Calculated properties

Task: estimate the PBE0-D3(BJ)//ωB97X-D3(BJ) result for gaseous Si(NMe2)3(OMe) (name: tris(dimethylamino)(methoxy)silane) (remark: not checked against measurements).
Answer: vertical ionization energy 7.45 eV and IP_ad 6.99 eV

Task: estimate the LAK on r²SCAN geometries result for a Zn atom (bonded to 4 O; to 3 O without the defect; 3.30 Å from the defect) at an O vacancy (charge +2; the missing O was bonded to 2 Ga and 1 Zn; nearest metals Ga at 1.7 Å, Zn at 1.9 Å, Ga at 1.9 Å, Zn at 3.3 Å and In at 3.3 Å) in In-Ga-Zn oxide (amorphous, 1:1:2 metal atomic ratio) (remark: such values missed their lab check; a learned potential made the glass; the structure isn't a minimum in HSE06; includes a lasting rearrangement of the glass).
Answer: C_Q(⁶⁷Zn) 11.4 MHz